Simulation summary

strained cells' stresses (r2SCAN+rVV10) run on Hg3W4Mo2Se12 in C2/m, temperature: 600, bands: hse06, carriers: electrons, doping: 19 finished: longitudinal modulus, as AMSET was given it = 80 GPa
strained cells' stresses (r2SCAN+rVV10) run on monoclinic AsAu2SbTe2 in No. 9, temperature: 600, bands: hse06, carriers: holes, doping: 19 finished: longitudinal modulus, as AMSET was given it = 71 GPa